compound & space group & theory & remark & enthalpy of formation [eV/atom] \\
\hline
bismuth indate & Pnma & MACE-MPA-0 (machine-learned potential) & - & -1.53 \\
ordered NaCl$_{0.8}$Br$_{0.2}$ & C2/m & r2SCAN+D3(BJ) & doubtful: it includes the strain energy of another functional's geometry & -2.12 \\